## Fe3Ni (space group P2/m), uniaxially strained by +2% along [100], zero transverse strain
PBEsol+SOC results
computed band gap: 0.00 eV

## Cu4PbSiS4Se2 (space group Cm), ε_biax = -3.6% in the (001) plane
HISS results
remark: doubtful
computed band gap: 0.27 eV

## LaMn12 (space group I4/mmm)
DFT-HSE06 results
computed band gap: 0.00 eV

## MnPd8 (space group I4/mmm), -1% biaxial strain in the (110) plane
HSE12 results
computed band gap: 0.00 eV